{"formula": "face-centered cubic Ac(110)", "case": "11.7 Å slab", "xc": "r²SCAN+D3(BJ)-ATM", "work function φ [eV]": 2.71}
{"formula": "CoSi2", "case": "(111) film, about 9 Å thick, with Fe for the outermost Si", "xc": "GGA-PBE", "work function φ [eV]": 4.02}
{"formula": "tetragonal VTaC2(110)", "sg": "P4/mmm", "case": "6.5 Å slab", "xc": "GGA-PBEsol", "work function φ [eV]": 3.93}
{"formula": "rhombohedral NiRu(11-20)", "sg": "R-3m", "case": "5.2 Å slab", "xc": "WC", "work function φ [eV]": 4.28}
{"formula": "Cu5Al", "sg": "P2/m", "case": "(001) surface, 12.6 Å film", "xc": "GGA-PBE", "work function φ [eV]": 4.87}
{"formula": "In", "case": "film with its surfaces parallel to the (001) planes, ~11 Å thick, outermost In replaced by Al", "xc": "r²SCAN", "remark": "doubtful", "work function φ [eV]": 4.46}
{"formula": "monoclinic Pt3Se2Te4(010)", "sg": "Cm", "case": "6.0 Å slab", "xc": "r²SCAN+SOC", "work function φ [eV]": 5.22}
{"formula": "orthorhombic Ta2VC3(010)", "sg": "Immm", "case": "8.7 Å slab", "xc": "GGA-PBE", "work function φ [eV]": 3.89}
{"formula": "orthorhombic WCrSi4(100)", "sg": "Cmmm", "case": "9.0 Å slab", "xc": "GGA-PBEsol", "remark": "doubtful", "work function φ [eV]": 4.42}
{"formula": "hexagonal Ge3C(11-20)", "sg": "P-6m2", "case": "3.6 Å slab", "xc": "GGA-PBEsol", "work function φ [eV]": 4.73}
{"formula": "CaCO", "sg": "I4mm", "case": "(100) surface, 7.2 Å film", "xc": "GGA-PBE", "work function φ [eV]": 2.71}
{"formula": "orthorhombic Mn2FeSn(100)", "sg": "Ama2", "case": "4.2 Å slab", "xc": "GGA-PBEsol", "work function φ [eV]": 4.50}
{"formula": "monoclinic NbSnS4", "sg": "P2/m", "case": "2D form, 2-layer stack", "xc": "PBE+D3(BJ)", "work function φ [eV]": 5.71}
{"formula": "hexagonal CdIn3(0001)", "sg": "P63/mmc", "case": "5.4 Å slab", "xc": "GGA-PBEsol", "work function φ [eV]": 4.04}
{"formula": "monoclinic AgCuS2(010)", "sg": "P21/c", "case": "4.8 Å slab", "xc": "GGA-PBEsol", "work function φ [eV]": 5.83}
{"formula": "monoclinic HfZr2Ti3N6(100)", "sg": "C2/m", "case": "4.7 Å slab", "xc": "optB88-vdW", "work function φ [eV]": 3.15}
{"formula": "orthorhombic Nb2AsP(010)", "sg": "Imm2", "case": "5.1 Å slab", "xc": "GGA-PBE", "work function φ [eV]": 4.41}
{"formula": "ZrNb2CN2", "sg": "Immm", "case": "(010) surface, 4.5 Å film", "xc": "GGA-PBEsol", "work function φ [eV]": 2.98}
{"formula": "TaWN2", "sg": "P3m1", "case": "(11-20) surface, 9.0 Å film", "xc": "DFT-LDA", "work function φ [eV]": 4.48}
{"formula": "rhombohedral CuZn(10-10)", "sg": "R-3m", "case": "3.8 Å slab", "xc": "GGA-PBE", "work function φ [eV]": 4.19}
{"formula": "tetragonal MgGaN(100)", "sg": "P4/nmm", "case": "4.8 Å slab", "xc": "GGA-PBE", "remark": "doubtful", "work function φ [eV]": 4.09}
{"formula": "monoclinic TaWGe2Si2(100)", "sg": "C2/m", "case": "4.1 Å slab", "xc": "GGA-PBE", "work function φ [eV]": 4.40}
{"formula": "monoclinic Zr4PtZn(100)", "sg": "C2/m", "case": "10.9 Å slab", "xc": "DFT-LDA", "work function φ [eV]": 3.26}
{"formula": "CuO", "sg": "P42/mmc", "case": "(101) surface, 5.1 Å film", "xc": "DFT-LDA", "work function φ [eV]": 6.05, "lab value": "CuO (tenorite, C2/c): work function = 5.3 eV"}